According to PET-OMAD-S (machine-learned potential), NaLiGaSbS4 (P2/m) (remark: without LO-TO splitting) has a top optical phonon of 298 cm⁻¹. According to mBEEF, Al₅Ni₂PtCo₂ (P4mm) has an energy of formation of -0.80 eV per atom. According to r²SCAN+rVV10, ZrSnTi₂S₈ (P3m1) has a volume of 21.1 Å³ per atom. According to GAM, ZrNb2MoS8 (Imm2) has a density of states within about 0.4 eV of the Fermi level of 0.653 states/eV per atom.